DFT results

* Ga in Cmce, -2.4% uniaxial strain along [010]: PBEsol unit cell dimension a 4.542 Å, b-axis length 7.463 Å, unit-cell parameter c 4.533 Å, D_calc 6.029 g/cm³, ⟨dNN⟩ 2.476 Å, shortest center-to-vertex distance in the Ga coordination polyhedron 2.476 Å [lab value: Ga (A11, Cmce): a = 4.52 Å (293 K, on the paper's own axes); unstrained Ga (orthorhombic, Cmce): density 5.93 g/cm³ (298 K)]